Calculated properties

[HSE06 hybrid DFT] indium telluride In2Te, thin (110)-oriented layer, about 12 Å thick, with thallium in place of the outermost indium: computed bandgap energy = 0.00 eV
[HSE06 hybrid DFT] (101) tetragonal vanadium molybdenum boride VMo2B2 surface (space group P4/mbm, tetragonal), 6.9 Å thick film: computed bandgap energy = 0.00 eV
[HSE12s] NbInS2 (space group P-6m2), (11-20) surface, 9.8 Å film: computed bandgap energy = 0.00 eV
[HSE06 hybrid DFT] orthorhombic Pd2PtSn2 intermetallic (space group Cmc21, orthorhombic): computed bandgap energy = 0.00 eV
[HSE06 hybrid DFT] (100) tetragonal barium manganese phosphide BaMnP surface (space group P4/nmm, tetragonal), 3.8 Å thick film: computed bandgap energy = 0.00 eV
[r2SCAN meta-GGA] monoclinic Ba2Ni2Si3Ge (space group Pm, monoclinic): computed bandgap energy = 0.00 eV
[r2SCAN+SOC] tetragonal LaY4Al5 intermetallic (space group P4/mmm, tetragonal): computed bandgap energy = 0.00 eV
[HSE06 hybrid DFT] NbCuAl (space group I4mm), (110) surface, 8.1 Å film: computed bandgap energy = 0.00 eV
[vdW-DF] CrIr (space group P4/mmm), (101) surface, 8.6 Å film: computed bandgap energy = 0.00 eV
[HSE03] tetragonal Rh3Cu intermetallic (space group I4/mmm, tetragonal), (100) surface, 7.5 Å thick film: computed bandgap energy = 0.00 eV
[HISS] Ba4Mg3Ag (space group P4/mmm), (110) surface, 8.9 Å film: computed bandgap energy = 0.00 eV
[HSE06 hybrid DFT] Ca3MnGa3Ge2, (10-10) film, about 12 Å thick (on the ordered crystal's own axes): computed bandgap energy = 0.00 eV
[HSE06 hybrid DFT] tetragonal LiCu2AgZrSe4 (space group P-42m, tetragonal): computed bandgap energy = 2.45 eV
[HSE06 hybrid DFT] (11-20) rhombohedral Ca4N2BrI surface (space group R-3m, rhombohedral), 9.3 Å thick film: computed bandgap energy = 1.91 eV
[DFT-LDA] (11-20) anti-CdCl2-type caesium oxide surface, 10.3 Å thick film: computed bandgap energy = 0.72 eV [experimental value: bulk Cs2O (R-3m): band gap = 2.0 eV (approximate)]
[DFT (PBEsol)] hexagonal HoH3O3 (remark: doubtful): computed bandgap energy = 0.35 eV
[HISS] rhombohedral neptunyl fluoride (space group R-3m, rhombohedral): computed bandgap energy = 5.41 eV
[revM06] triclinic K2Sb2SSe3 (space group P1, triclinic): computed bandgap energy = 3.34 eV
[HISS] (001) monoclinic niobium chromium telluride NbCrTe5 surface (space group P21/m, monoclinic), 20.1 Å thick film: computed bandgap energy = 0.00 eV
[r2SCAN meta-GGA] YSc2S3 (space group P-3m1), (11-20) surface, 3.7 Å film: computed bandgap energy = 0.00 eV
[SCAN+rVV10] tetragonal cesium lithium magnesium sulfide CsLiMgS2 (space group I-4m2, tetragonal): computed bandgap energy = 3.78 eV
[HSE06 hybrid DFT] orthorhombic Mo3W3Ir4Ni2 intermetallic (space group Imm2, orthorhombic): computed bandgap energy = 0.00 eV
[r2SCAN+D3(BJ)] (11-20) trigonal magnesium cadmium zinc selenide MgCd2ZnSe4 surface (space group P3m1, trigonal), 6.3 Å thick film: computed bandgap energy = 2.50 eV
[r2SCAN meta-GGA] tetragonal Rh2Pt3 intermetallic (space group I4/mmm, tetragonal), (110) surface, 5.8 Å thick film: computed bandgap energy = 0.00 eV